DFT results

A15 SnNb3, point defect W_Sn, 1 in 8 | HISS | density of states within about 0.4 eV of the Fermi level 0.791 states/eV per atom
SnLaMg [No. 194], point defect In_Mg, 1 in 12 | mBEEF | density of states within about 0.4 eV of the Fermi level 0.529 states/eV per atom
AuRhMg2 [No. 225], point defect v_Au^0, 32-atom cell | HSE06 | density of states within about 0.4 eV of the Fermi level 0.308 states/eV per atom
MoBaSbO6 [No. 149] | PBEsol | density of states within about 0.4 eV of the Fermi level 0.249 states/eV per atom
SnYLa2 [No. 123] | HISS | density of states within about 0.4 eV of the Fermi level 0.946 states/eV per atom
ZrTe [P-6m2], Ta substituting for Zr, 1 in 18 | SG4 | density of states within about 0.4 eV of the Fermi level 0.360 states/eV per atom
6H-RuBaO3 | optB88-vdW | density of states within about 0.4 eV of the Fermi level 0.665 states/eV per atom
Ti2TaGe2 [P4/mbm] | AM05 | density of states within about 0.4 eV of the Fermi level 0.501 states/eV per atom
Y6GeTe3Se2 [No. 12], point defect Cl_Te (site 1 of 2), 1 in 9 | LDA | density of states within about 0.4 eV of the Fermi level 0.430 states/eV per atom
Sn6Cu5Co [No. 148], point defect Mn_Cu (site 1 of 3), 1 in 20 | r²SCAN | density of states within about 0.4 eV of the Fermi level 0.429 states/eV per atom | largest spin moment on one atom 3.567 μB
La8RhGe5 [I-4], neutral N interstitial, 28-atom cell | BLYP | density of states within about 0.4 eV of the Fermi level 0.557 states/eV per atom
Pd3MgSr2Ge4 [No. 21] | r²SCAN | density of states within about 0.4 eV of the Fermi level 0.455 states/eV per atom